Relaxed structures from a DFT study of these cases:
- S on Si's site with added H near the interface of Si3N4 on Si(001)
- S on Si's site near the interface of Si3N4 on Si(001)

They can include metastable forms and reference structures, such as a clean host or a free molecule. Learned potentials proposed many of the starting structures, and made any amorphous part.

A periodic cell (H19N72SSi162, charge +2, net moment 1 μB), relaxed in r2SCAN:
254
Lattice="11.5491 0 0 0 11.5491 0 0.5542 0.4135 28.1478" pbc="T T T"
N 6.864 3.531 0.031
Si 6.571 8.952 0.041
N 11.415 5.018 0.1
N 6.575 10.643 0.133
H 0.095 5.994 0.256
N 4.04 3.928 0.462
N 4.161 0.218 0.573
Si 9.726 0.444 0.801
Si 9.933 4.543 0.975
Si 9.729 8.463 0.96
Si 2.482 3.455 1.141
Si 5.64 3.795 1.213
Si 2.554 11.521 1.237
Si 2.805 7.726 1.326
Si 5.649 11.412 1.413
Si 5.205 7.834 1.536
Si 9.961 2.356 2.241
Si 2.119 5.663 2.349
Si 9.764 6.382 2.383
Si 5.872 5.805 2.502
Si 9.629 10.183 2.502
Si 5.987 1.915 2.584
Si 2.151 9.633 2.585
Si 2.262 1.807 2.715
Si 5.704 9.669 2.932
Si 8.024 2.152 3.738
Si 0.175 6.038 3.704
Si 0.197 2.134 3.803
Si 7.858 6.038 3.761
Si 0.087 9.872 3.782
Si 3.959 5.761 3.889
Si 7.806 9.845 3.956
Si 4.14 1.923 4.062
Si 3.827 9.732 4.224
Si 0.161 4.1 5.128
Si 7.906 4.075 5.122
Si 0.144 0.212 5.217
Si 7.875 0.262 5.239
Si 0.14 7.909 5.159
Si 7.822 7.87 5.232
Si 4.028 3.92 5.31
Si 3.937 7.686 5.319
Si 3.988 0.113 5.505
Si 9.799 4.05 6.525
Si 9.76 7.834 6.549
Si 9.78 0.167 6.619
Si 2.047 4.019 6.572
Si 6.001 4.021 6.569
Si 2.006 7.833 6.614
Si 5.911 7.825 6.604
Si 1.996 0.19 6.701
Si 5.993 0.174 6.697
Si 9.769 2.147 7.929
Si 9.748 9.737 7.944
Si 2.011 2.142 7.995
Si 5.947 2.137 7.99
Si 2.037 5.919 7.968
Si 5.939 5.918 7.971
Si 9.763 5.935 7.951
Si 2.046 9.749 7.978
Si 5.946 9.739 7.981
Si 3.98 2.144 9.305
Si 7.868 2.147 9.341
Si 11.649 2.146 9.342
Si 3.99 5.94 9.304
Si 7.841 5.923 9.348
Si 11.677 5.933 9.323
Si 3.998 9.749 9.312
Si 11.661 9.687 9.309
Si 7.84 9.724 9.366
Si 11.612 11.668 10.532
Si 3.967 0.167 10.588
Si 7.831 0.184 10.625
Si 3.962 4.052 10.703
Si 11.668 4.073 10.723
Si 3.995 7.827 10.717
Si 7.808 4.041 10.774
Si 7.84 7.8 10.767
Si 11.712 7.798 10.756
Si 1.978 11.665 11.825
Si 5.881 0.192 11.955
Si 9.759 11.658 11.956
Si 2.058 4.101 12.08
Si 5.829 4.055 12.144
Si 9.766 4.073 12.093
Si 2.11 7.808 12.148
Si 5.884 7.793 12.136
Si 9.781 7.771 12.113
Si 1.931 2.028 13.119
Si 9.82 2.053 13.244
Si 5.975 9.841 13.29
Si 9.787 9.752 13.346
Si 2.047 9.861 13.311
Si 5.947 2.065 13.401
Si 5.846 5.901 13.648
Si 9.793 5.912 13.599
Si 2.139 5.914 13.656
H 3.14 1.878 13.941
Si 7.933 2.015 14.549
Si 4.031 10.118 14.539
Si 11.705 2.014 14.58
Si 7.869 9.736 14.683
Si 11.697 9.783 14.71
Si 7.818 5.842 14.939
Si 11.75 5.929 15.003
Si 4.008 6.017 15.249
S 4.782 2.233 15.318
Si 7.887 11.712 15.933
Si 4.132 8.34 15.981
Si 11.646 11.731 16.013
Si 7.886 3.749 16.088
Si 11.745 3.786 16.082
Si 7.791 7.867 16.149
Si 4.116 0.315 16.168
Si 11.834 7.992 16.245
H 9.608 9.805 17.146
Si 9.708 0.683 17.304
Si 9.819 3.155 17.293
Si 9.747 8.318 17.322
Si 1.998 0.293 17.386
Si 4.008 4.293 17.424
Si 2.354 8.721 17.381
Si 6.1 11.675 17.437
Si 5.947 8.556 17.467
Si 6.2 3.214 17.658
Si 1.782 3.324 17.771
N 6.165 10.12 18.238
N 2.133 10.294 18.238
N 6.336 1.549 18.468
N 1.616 1.66 18.494
N 2.772 7.443 18.516
N 5.657 7.358 18.697
H 6.402 6.678 18.818
N 9.821 3.999 18.884
N 1.291 4.562 18.941
H 11.583 7.204 18.887
H 6.912 10.066 18.943
N 6.712 4.341 18.963
N 4.018 5.057 19.253
Si 4.18 6.87 19.369
N 11.154 9.903 19.441
Si 9.948 11.167 19.423
Si 1.355 7.356 19.519
Si 9.843 8.723 19.629
Si 8.262 4.07 19.7
Si 11.316 4.26 19.78
Si 1.268 10.177 19.78
Si 0.792 1.379 20.072
N 8.773 10.086 20.141
Si 6.46 1.678 20.225
Si 5.427 4.276 20.168
N 10.684 0.881 20.257
Si 2.416 4.899 20.26
H 10.057 1.654 20.453
N 1.668 8.751 20.518
N 7.856 2.619 20.637
N 5.131 2.698 20.686
N 0.534 2.947 20.668
N 1.744 6.353 20.799
N 1.614 11.548 20.808
H 4.042 10.294 20.854
N 9.316 7.764 20.994
H 6.17 8.695 21.004
N 8.415 5.052 21.114
N 4.149 7.133 21.129
N 10.968 5.077 21.289
N 6.02 0.558 21.505
H 6.53 5.807 21.543
Si 2.588 7.741 21.512
N 5.778 5.13 21.604
Si 8.375 9.218 21.616
Si 9.615 6.16 21.703
N 6.646 9.213 21.74
N 3.123 4.381 21.758
N 4.014 10.396 21.872
Si 8.33 3.588 22.016
Si 11.272 3.497 22.062
Si 4.914 1.788 22.152
Si 4.297 5.706 22.199
Si 2.679 11.474 22.228
N 3.199 1.579 22.347
Si 5.726 10.568 22.295
N 9.814 2.779 22.398
H 11.609 8.796 22.518
Si 2.532 3.107 22.814
H 11.044 11.576 22.802
N 11.329 7.976 23.045
N 2.442 8.081 23.1
N 0.853 3.047 23.218
N 8.987 9.537 23.244
N 9.317 6.418 23.435
N 8.011 3.806 23.721
N 5.467 2.03 23.809
Si 9.843 8.083 23.842
N 2.126 10.84 23.802
N 10.917 11.523 23.813
N 8.246 0.94 23.86
Si 9.127 2.409 23.918
N 4.246 5.946 23.898
Si 1.131 7.43 23.922
N 6.076 10.819 24.002
N 1.387 5.786 24.066
H 4.465 7.923 24.234
Si 9.254 11.079 24.184
N 3.12 3.536 24.343
Si 2.696 9.248 24.313
Si 6.612 0.877 24.443
H 0.623 5.272 24.497
Si 8.412 5.327 24.489
Si 2.848 5.202 24.735
N 4.327 8.821 24.686
Si 12.006 2.744 24.841
Si 0.826 11.539 24.772
N 7.062 6.303 24.889
Si 5.516 5.641 25.016
N 10.3 2.507 25.084
Si 4.491 2.794 25.059
N 1.431 8.43 25.317
Si 5.58 9.768 25.288
N 1.319 1.487 25.528
N 10.122 8.396 25.563
N 5.256 4.139 25.785
N 11.965 4.092 25.894
N 8.835 10.838 25.863
N 9.13 4.884 26.022
N 11.919 10.71 26.146
N 6.595 1.005 26.189
N 3.944 1.734 26.309
Si 10.327 3.727 26.254
N 7.001 8.841 26.285
Si 11.689 9.031 26.259
Si 6.783 7.077 26.447
Si 8.84 9.225 26.358
N 2.83 5.332 26.475
N 4.766 10.577 26.522
N 5.205 6.518 26.566
Si 2.325 1.717 26.936
Si 5.051 0.633 26.995
H 4.049 10.037 26.988
Si 8.02 11.938 27.031
Si 4.456 5.059 27.065
Si 1.432 4.577 27.154
H 10.288 3.268 27.645
Si 8.588 5.083 27.685
N 7.799 6.584 27.698
Si 12.017 11.069 27.823
N 9.052 1.327 27.91
N 2.067 3.18 27.933
H 2.975 8.319 28.043
N 11.621 9.242 28.029
N 2.048 11.888 27.997
H 7.751 2.975 28.113
H 8.396 7.311 28.081
N 8.855 9.002 28.068

A periodic cell (H19N72SSi162, charge +2, net moment 1 μB), relaxed in r2SCAN:
254
Lattice="11.5491 0 0 0 11.5491 0 0.5542 0.4135 28.1478" pbc="T T T"
N 6.87 3.53 0.026
Si 6.57 8.954 0.042
N 11.417 5.019 0.102
N 6.573 10.644 0.128
H 0.102 5.993 0.256
N 4.049 3.923 0.46
N 4.169 0.225 0.573
Si 9.729 0.446 0.797
Si 9.934 4.549 0.976
Si 9.728 8.463 0.961
Si 2.492 3.449 1.138
Si 5.65 3.795 1.212
Si 2.562 11.521 1.234
Si 2.829 7.724 1.323
Si 5.658 11.417 1.412
Si 5.225 7.833 1.547
Si 9.976 2.358 2.235
Si 2.143 5.659 2.338
Si 9.781 6.386 2.383
Si 5.898 5.805 2.508
Si 9.645 10.186 2.498
Si 6.007 1.917 2.584
Si 2.177 9.632 2.579
Si 2.281 1.804 2.713
Si 5.73 9.673 2.936
Si 8.049 2.156 3.739
Si 0.206 6.039 3.686
Si 0.219 2.14 3.793
Si 7.887 6.043 3.774
Si 0.115 9.88 3.766
Si 3.98 5.762 3.885
Si 7.835 9.847 3.965
Si 4.161 1.925 4.059
Si 3.85 9.736 4.222
Si 0.203 4.106 5.114
Si 7.948 4.077 5.128
Si 0.197 7.911 5.128
Si 0.183 0.217 5.203
Si 7.915 0.266 5.244
Si 4.063 3.922 5.307
Si 3.971 7.688 5.314
Si 7.877 7.877 5.252
Si 4.022 0.115 5.503
Si 9.855 4.055 6.519
Si 9.854 7.839 6.539
Si 9.835 0.172 6.614
Si 2.082 4.026 6.569
Si 6.037 4.026 6.565
Si 2.039 7.84 6.608
Si 5.945 7.828 6.598
Si 2.029 0.197 6.697
Si 6.029 0.178 6.693
Si 9.848 2.153 7.922
Si 9.851 5.942 7.944
Si 9.866 9.74 7.935
Si 2.06 2.149 7.993
Si 5.998 2.141 7.984
Si 2.076 5.927 7.963
Si 5.979 5.923 7.965
Si 5.993 9.741 7.972
Si 2.091 9.756 7.975
Si 7.94 2.15 9.304
Si 4.029 2.151 9.299
Si 4.02 5.949 9.297
Si 7.915 5.953 9.294
Si 7.939 9.678 9.285
Si 4.036 9.754 9.305
Si 11.718 2.157 9.367
Si 0.198 5.922 9.362
Si 0.206 9.741 9.373
Si 8 11.672 10.49
Si 0.224 0.188 10.646
Si 4.061 0.171 10.579
Si 4.018 4.06 10.694
Si 7.914 4.082 10.691
Si 4.023 7.834 10.711
Si 7.881 7.803 10.745
Si 0.219 4.051 10.786
Si 11.751 7.809 10.767
Si 6.078 11.672 11.762
Si 9.831 11.665 11.95
Si 2.17 0.192 11.987
Si 5.951 4.108 12.017
Si 9.813 4.083 12.087
Si 5.915 7.806 12.12
Si 9.805 7.779 12.111
Si 2.172 4.068 12.176
Si 2.14 7.811 12.152
Si 6.091 2.037 13.043
Si 9.778 2.063 13.236
Si 5.993 9.875 13.249
Si 2.066 9.844 13.341
Si 9.797 9.761 13.343
Si 2.07 2.071 13.426
Si 5.864 5.894 13.609
Si 9.796 5.92 13.599
Si 2.152 5.931 13.677
H 4.88 1.842 13.851
Si 7.857 2.022 14.506
Si 4.05 10.134 14.534
Si 11.637 2.021 14.6
Si 7.861 9.747 14.666
Si 11.691 9.787 14.719
Si 7.803 5.861 14.933
Si 11.739 5.927 15.007
Si 4.019 6.022 15.235
S 3.296 2.293 15.282
Si 7.84 11.733 15.9
Si 4.093 8.343 15.971
Si 11.592 11.73 16.03
Si 3.894 0.356 16.138
Si 7.813 3.747 16.058
Si 11.678 3.792 16.1
Si 7.75 7.89 16.147
Si 11.803 7.988 16.247
H 9.585 9.809 17.147
Si 9.641 0.683 17.306
Si 9.749 3.156 17.291
Si 9.71 8.32 17.32
Si 6.009 11.779 17.343
Si 3.938 4.298 17.416
Si 5.88 8.596 17.443
Si 2.308 8.71 17.393
Si 1.929 11.783 17.428
Si 6.163 3.247 17.683
Si 1.739 3.311 17.762
N 6.017 10.209 18.136
N 2.053 10.249 18.282
N 1.574 1.643 18.499
N 6.291 1.578 18.452
N 2.732 7.437 18.525
N 5.612 7.442 18.723
N 9.776 4.003 18.882
H 11.546 7.189 18.892
H 6.713 10.193 18.892
N 6.673 4.362 18.963
N 1.253 4.549 18.951
H 6.413 6.864 18.955
N 3.994 5.068 19.252
Si 4.147 6.883 19.375
Si 9.886 11.163 19.428
Si 1.314 7.341 19.53
N 11.09 9.898 19.466
Si 9.783 8.72 19.628
Si 8.226 4.078 19.702
Si 11.279 4.253 19.782
Si 1.2 10.155 19.815
Si 0.747 1.369 20.074
N 8.705 10.08 20.137
N 10.634 0.878 20.248
Si 6.423 1.68 20.218
Si 5.387 4.283 20.172
Si 2.386 4.891 20.257
H 10.014 1.656 20.447
N 1.606 8.73 20.546
N 7.817 2.625 20.631
N 5.097 2.7 20.68
N 0.49 2.935 20.671
N 1.714 6.338 20.808
N 1.559 11.536 20.827
H 4.008 10.291 20.853
N 9.271 7.76 20.996
H 6.125 8.686 21.02
N 8.379 5.052 21.119
N 4.117 7.132 21.135
N 10.932 5.072 21.29
N 5.987 0.555 21.494
Si 2.551 7.728 21.522
N 5.748 5.129 21.608
H 6.508 5.798 21.555
Si 8.332 9.215 21.621
Si 9.584 6.158 21.705
N 3.099 4.376 21.756
N 6.604 9.205 21.754
N 3.981 10.396 21.87
Si 8.299 3.584 22.017
Si 4.883 1.786 22.148
Si 11.241 3.493 22.064
Si 4.267 5.705 22.203
Si 2.646 11.471 22.23
N 3.169 1.576 22.344
Si 5.691 10.568 22.296
N 9.782 2.772 22.394
H 11.594 8.78 22.504
Si 2.506 3.105 22.814
H 11.032 11.567 22.802
N 11.311 7.971 23.047
N 2.424 8.072 23.11
N 0.828 3.049 23.22
N 8.964 9.535 23.242
N 9.296 6.418 23.434
N 7.989 3.805 23.724
N 5.446 2.028 23.801
Si 9.825 8.083 23.84
N 2.106 10.834 23.806
N 10.9 11.52 23.813
N 8.227 0.938 23.856
Si 9.106 2.408 23.918
N 4.225 5.944 23.901
Si 1.11 7.427 23.93
N 6.052 10.822 24.001
N 1.367 5.782 24.075
H 4.45 7.922 24.238
Si 9.236 11.078 24.18
N 3.101 3.532 24.342
Si 2.678 9.243 24.317
Si 6.594 0.878 24.439
H 0.604 5.266 24.503
Si 8.395 5.327 24.489
Si 2.831 5.198 24.74
N 4.311 8.821 24.69
Si 11.989 2.74 24.844
Si 0.807 11.535 24.774
N 7.046 6.304 24.886
Si 5.5 5.642 25.014
N 10.282 2.508 25.082
Si 4.475 2.793 25.054
N 1.415 8.426 25.323
Si 5.566 9.768 25.289
N 1.305 1.483 25.53
N 10.109 8.395 25.56
N 5.245 4.137 25.779
N 11.953 4.083 25.903
N 8.822 10.837 25.859
N 9.123 4.89 26.018
N 11.904 10.708 26.149
N 6.588 1.008 26.185
N 3.935 1.732 26.305
Si 10.313 3.727 26.254
N 6.991 8.841 26.285
Si 11.676 9.03 26.262
Si 6.771 7.076 26.446
Si 8.83 9.224 26.356
N 2.822 5.326 26.479
N 4.76 10.578 26.526
N 5.194 6.516 26.566
Si 2.317 1.712 26.935
Si 5.047 0.636 26.995
H 4.044 10.04 26.996
Si 8.015 11.939 27.027
Si 4.451 5.054 27.064
Si 1.426 4.569 27.159
H 10.259 3.268 27.643
Si 8.588 5.088 27.683
N 7.791 6.585 27.694
Si 12.016 11.064 27.826
N 9.052 1.323 27.907
N 2.067 3.174 27.937
H 3.001 8.321 28.041
N 11.62 9.237 28.03
N 2.049 11.882 27.997
H 7.759 2.975 28.11
H 8.385 7.314 28.078
N 8.853 9.002 28.067

A periodic cell (H19N72SSi162, charge +2, net moment 1 μB), relaxed in r2SCAN:
254
Lattice="11.5491 0 0 0 11.5491 0 0.5542 0.4135 28.1478" pbc="T T T"
N 6.862 3.531 0.026
N 11.408 5.033 0.084
Si 6.571 8.954 0.05
N 6.566 10.643 0.124
H 0.107 6 0.258
N 4.042 3.94 0.46
N 4.164 0.228 0.57
Si 9.722 0.465 0.792
Si 9.932 4.56 0.977
Si 9.726 8.47 0.973
Si 2.484 3.465 1.142
Si 5.643 3.802 1.212
Si 2.557 11.524 1.236
Si 2.816 7.732 1.319
Si 5.652 11.421 1.411
Si 5.212 7.839 1.544
Si 9.974 2.374 2.214
Si 2.127 5.67 2.333
Si 9.774 6.395 2.37
Si 5.887 5.814 2.502
Si 9.634 10.215 2.477
Si 5.996 1.923 2.576
Si 2.166 9.643 2.571
Si 2.271 1.811 2.703
Si 5.717 9.684 2.927
Si 8.041 2.17 3.719
Si 0.187 6.063 3.69
Si 0.204 2.155 3.784
Si 7.876 6.058 3.76
Si 0.1 9.894 3.758
Si 3.966 5.779 3.877
Si 7.827 9.859 3.944
Si 4.149 1.937 4.051
Si 3.839 9.742 4.215
Si 0.182 4.119 5.099
Si 7.931 4.09 5.105
Si 0.167 7.935 5.126
Si 0.165 0.231 5.187
Si 7.895 0.279 5.219
Si 7.854 7.895 5.227
Si 4.047 3.936 5.291
Si 3.949 7.706 5.307
Si 4.004 0.129 5.489
Si 2.061 4.044 6.549
Si 6.021 4.045 6.545
Si 9.829 4.075 6.505
Si 9.81 7.872 6.535
Si 9.809 0.189 6.595
Si 5.932 7.847 6.582
Si 2.017 7.855 6.596
Si 2.01 0.21 6.681
Si 6.013 0.194 6.675
Si 9.81 2.168 7.902
Si 2.049 5.944 7.943
Si 5.969 5.944 7.943
Si 9.812 5.968 7.92
Si 9.805 9.774 7.941
Si 2.033 2.167 7.968
Si 5.978 2.161 7.962
Si 2.059 9.771 7.96
Si 5.974 9.759 7.958
Si 4.005 2.172 9.268
Si 7.906 2.169 9.3
Si 11.684 2.171 9.334
Si 4.005 5.979 9.261
Si 7.888 5.975 9.294
Si 11.707 5.959 9.321
Si 7.883 9.738 9.328
Si 11.714 9.747 9.344
Si 4.016 9.765 9.277
Si 4.012 0.186 10.537
Si 7.908 0.196 10.571
Si 11.694 0.191 10.6
Si 3.993 4.092 10.648
Si 7.896 4.093 10.691
Si 11.692 4.088 10.72
Si 7.867 7.827 10.745
Si 4.01 7.852 10.693
Si 11.726 7.826 10.753
Si 2.105 11.713 11.897
Si 5.944 11.721 11.853
Si 5.916 4.156 11.998
Si 9.793 11.677 11.962
Si 9.792 4.088 12.093
Si 2.099 4.156 12.056
Si 2.126 7.841 12.128
Si 5.902 7.832 12.104
Si 9.793 7.786 12.109
Si 5.976 2.125 13.126
Si 2.053 2.115 13.179
Si 9.801 2.068 13.253
Si 9.792 9.763 13.345
Si 2.067 9.868 13.335
Si 5.98 9.875 13.278
Si 5.865 5.932 13.606
Si 9.796 5.923 13.602
Si 2.142 5.958 13.652
H 4.029 3.79 14.1
S 4.031 2.439 14.407
Si 7.83 2.013 14.543
Si 4.046 10.126 14.55
Si 11.74 2.022 14.607
Si 7.866 9.737 14.672
Si 11.697 9.785 14.708
Si 7.807 5.85 14.932
Si 11.749 5.935 15.003
Si 4.02 6.048 15.224
Si 7.853 11.707 15.925
Si 4.124 8.354 15.996
Si 11.633 11.72 16.023
Si 7.827 3.743 16.08
Si 11.721 3.794 16.101
Si 7.772 7.872 16.148
Si 11.825 7.994 16.247
Si 4.028 11.755 16.254
H 9.597 9.802 17.139
Si 9.68 0.676 17.298
Si 9.78 3.143 17.288
Si 9.732 8.315 17.32
Si 3.972 4.258 17.449
Si 2.331 8.708 17.395
Si 6.081 11.68 17.435
Si 1.954 11.793 17.427
Si 5.932 8.556 17.475
Si 6.192 3.184 17.708
Si 1.747 3.284 17.792
N 6.155 10.124 18.236
N 2.079 10.254 18.278
N 6.341 1.528 18.487
N 1.578 1.627 18.514
N 2.748 7.42 18.517
N 5.632 7.356 18.699
N 9.793 3.987 18.878
N 1.27 4.537 18.946
H 6.404 6.724 18.885
H 11.564 7.176 18.882
H 6.91 10.082 18.935
N 6.688 4.329 18.968
N 4.002 5.029 19.243
Si 4.157 6.853 19.369
Si 9.909 11.156 19.433
Si 1.331 7.33 19.525
N 11.112 9.892 19.459
Si 9.803 8.713 19.63
Si 8.244 4.06 19.711
Si 11.29 4.242 19.784
Si 1.222 10.15 19.816
Si 0.754 1.356 20.096
N 8.727 10.074 20.135
Si 6.452 1.656 20.249
Si 5.403 4.255 20.181
N 10.643 0.868 20.266
Si 2.393 4.873 20.268
H 10.022 1.637 20.497
N 1.628 8.719 20.533
N 7.838 2.615 20.647
N 5.116 2.675 20.688
N 0.505 2.93 20.672
N 1.725 6.326 20.802
N 1.574 11.525 20.834
H 4.032 10.301 20.852
N 9.287 7.754 20.992
H 6.146 8.685 21.01
N 8.396 5.045 21.117
N 4.125 7.112 21.124
N 10.947 5.067 21.285
N 6.006 0.54 21.515
H 6.521 5.788 21.543
Si 2.564 7.718 21.522
N 5.762 5.12 21.601
Si 8.35 9.208 21.627
Si 9.599 6.155 21.709
N 3.116 4.361 21.755
N 6.623 9.195 21.752
N 3.997 10.386 21.87
Si 8.315 3.584 22.029
Si 11.256 3.492 22.071
Si 4.897 1.77 22.164
Si 4.283 5.693 22.204
Si 2.662 11.458 22.242
N 3.181 1.564 22.347
Si 5.707 10.551 22.311
N 9.799 2.773 22.401
H 11.601 8.797 22.536
Si 2.521 3.093 22.823
H 11.039 11.56 22.804
N 11.319 7.966 23.045
N 2.432 8.07 23.106
N 0.843 3.041 23.218
N 8.978 9.531 23.241
N 9.308 6.412 23.436
N 7.999 3.801 23.728
N 5.456 2.022 23.808
Si 9.835 8.078 23.849
N 2.116 10.826 23.809
N 10.909 11.515 23.814
N 8.236 0.934 23.857
Si 9.117 2.402 23.927
N 4.239 5.94 23.895
Si 1.119 7.421 23.931
N 6.065 10.811 24.008
N 1.379 5.776 24.062
H 4.46 7.915 24.237
Si 9.246 11.075 24.189
N 3.115 3.531 24.342
Si 2.687 9.235 24.325
Si 6.603 0.869 24.447
H 0.621 5.263 24.507
Si 8.405 5.322 24.499
Si 2.841 5.197 24.738
N 4.321 8.816 24.685
Si 11.999 2.739 24.845
Si 0.817 11.534 24.779
N 7.057 6.301 24.885
Si 5.511 5.641 25.017
N 10.294 2.504 25.084
Si 4.486 2.792 25.064
N 1.42 8.421 25.323
Si 5.573 9.76 25.3
N 1.316 1.483 25.526
N 10.114 8.395 25.564
N 5.25 4.139 25.782
N 11.963 4.09 25.889
N 8.825 10.835 25.861
N 9.129 4.88 26.023
N 11.913 10.706 26.149
N 6.587 1.004 26.185
N 3.938 1.733 26.307
Si 10.326 3.723 26.261
N 6.994 8.84 26.284
Si 11.683 9.03 26.271
Si 6.778 7.077 26.447
Si 8.833 9.224 26.363
N 2.825 5.334 26.472
N 4.752 10.577 26.52
N 5.199 6.521 26.558
Si 2.32 1.718 26.941
Si 5.045 0.632 26.999
H 4.048 10.035 27.005
Si 8.014 11.941 27.034
Si 4.452 5.062 27.066
Si 1.426 4.579 27.154
H 10.305 3.26 27.645
Si 8.59 5.082 27.69
N 7.798 6.582 27.692
Si 12.011 11.076 27.827
N 9.046 1.34 27.893
N 2.066 3.185 27.932
H 2.992 8.33 28.036
N 11.617 9.246 28.034
N 2.049 11.887 27.994
H 7.756 2.977 28.12
H 8.388 7.312 28.081
N 8.851 9.001 28.07
